Calculated properties

[r2SCAN+U] Ca2CoF6 in P21/c, #14: single-crystal elastic constant C11 = 77.8 GPa, single-crystal elastic constant C12 = 46.6 GPa, single-crystal elastic constant C13 = 9.5 GPa, single-crystal elastic constant C22 = 96.9 GPa, single-crystal elastic constant C23 = 33.6 GPa, single-crystal elastic constant C33 = 51.5 GPa
[DFT (r2SCAN)] CoIr8Rh2 in C2/m, #12: average QTAIM charge of Co = 0.59 e, average QTAIM charge of Rh = 0.10 e, average QTAIM charge of Ir = -0.10 e
[DFT (r2SCAN)] Cu2La5Zn5 in C2/m, #12: Vzz at the Cu nucleus = 6.14 ×10²¹ V/m², EFG asymmetry parameter η at the Cu site = 0.13, magnitude of e²qQ/h at the Cu site = 32.7 MHz, highest-frequency Cu NQR line = 16.4 MHz
[DFT (r2SCAN)] K2Li2S4Zr in C2/m, #12: atomic volume = 21.6 Å3/atom
[DFT (r2SCAN)] CaPd2Sn in R-3m, #166: density of electronic states at εF = 0.46 per eV per atom
[DFT (r2SCAN)] AgLaZr2 in P4mm, #99: average QTAIM charge of La = 0.65 e, average QTAIM charge of Ag = -1.12 e
[DFT (r2SCAN)] RbZn4SbO7 in P63mc: Sb 5p PDOS per atom integrated over occupied states = 1.1, occupied Sb 5p band center relative to the valence band maximum = -4.84 eV, O 2p PDOS per atom integrated over occupied states = 5.3, occupied O 2p band center relative to the valence band maximum = -2.55 eV
[r2SCAN+rVV10] BaCeCuSSe2 in Cmcm, #63: dNN(Cu–S) = 2.46 Å, dNN(Cu–Se) = 2.46 Å, dNN(Ce–S) = 2.81 Å, dNN(Ba–S) = 3.18 Å
[DFT (r2SCAN)] CrCu2Ni5 in I4/mmm, #139: dNN(Cr–Ni) = 2.47 Å, dNN(Ni–Ni) = 2.47 Å, dNN(Ni–Cu) = 2.49 Å
[r2SCAN+rVV10] Ag2Cl6Zr in R-3, #148: effective mass of holes in the a–b plane = 3.2 m₀, mh* (∥ c) = 6.7 m₀
[DFT (r2SCAN)] ScZnGe in P63/mmc: mean imaginary dielectric constant ε₂ due to interband transitions at wavelengths of 800 to 2500 nm = 25
[r2SCAN+rVV10] CeP2RbS6 in P21/c, #14: net spin moment = 0.10 μ_B/atom
[DFT (r2SCAN)] Ag3Ba4Pd in Pmm2, #25: single-crystal elastic constant C11 = 41.3 GPa, single-crystal elastic constant C12 = 19.4 GPa, single-crystal elastic constant C13 = 17.1 GPa, single-crystal elastic constant C22 = 41.6 GPa, single-crystal elastic constant C23 = 20.4 GPa, single-crystal elastic constant C33 = 32.1 GPa
[DFT (r2SCAN)] BiO6ScSr2 in R-3, #148: magnitude of e²qQ/h at the Bi site = 24.4 MHz, highest-frequency Bi NQR line = 4.06 MHz, Vzz at the Sc nucleus = 0.90 ×10²¹ V/m², EFG asymmetry parameter η at the Sc site = 0.00, magnitude of e²qQ/h at the Sc site = 4.76 MHz, highest-frequency Sc NQR line = 1.02 MHz
[DFT (r2SCAN)] SSe2TeY4 in P2/m, #10: enthalpy of formation = -1.93 eV/atom
[DFT (r2SCAN)] AuPd2Zr in I4/mmm, #139: rigidity modulus = 69.6 GPa, Young's modulus = 185 GPa, Poisson coefficient = 0.33, crystallographic density Dx = 12.4 g/cm^3, inverse volume compressibility = 179 GPa, universal anisotropic index = 0.51
[r2SCAN+rVV10] As2Ba2Cd2O in P63/mmc, #194: mean Bader atomic volume of barium = 26.8 Å^3, mean Bader atomic volume of cadmium = 21.0 Å^3, mean Bader atomic volume of arsenic = 33.6 Å^3, mean Bader atomic volume of oxygen = 15.3 Å^3
[r2SCAN+rVV10 shifted to the HSE06 gap] C16H16BrNO5 in P21, #4: refractive index (589 nm, 33° from c) = 1.71, RI at 589 nm (along b) = 1.78, n(589 nm) at 44° from the a axis = 1.88
[hybrid DFT (HSE06)] MnNbO8P2 in P21/m, #11: computed Eg^dir = 2.08 eV
[hybrid DFT (HSE06)] TlV(SeO4)2 in C2/m: computed band gap Eg = 3.14 eV
[DFT (r2SCAN)] Au2SrZn4 in P42/mnm, #136: resistivity × MFP, worst axis = 15.2 ×10⁻¹⁶ Ω m²
[r2SCAN+SOC] NO2SrTa in Pc, #7: energy separation of the spin-split valence bands = 0.00 meV, valence-band spin-splitting coefficient α = 0.09 eV Å, SOC-induced conduction-band spin splitting = 7 meV, spin-splitting coefficient αCB = 0.23 eV Å
[r2SCAN shifted to the HSE06 gap] CuNaO3Ti in Pnma, #62: refractive index along the a axis at 589 nm = 2.12, RI at 589 nm (along b) = 2.39, refractive index for 589 nm light polarised parallel to the c-axis = 2.28
[DFT (r2SCAN)] Ba2Ca3Si7 in P-62m, #189: small-sphere absorption in water over the 400–700 nm range = 10 μm²/μm³, small-sphere absorption in water over the 700–1350 nm range = 6.7 μm²/μm³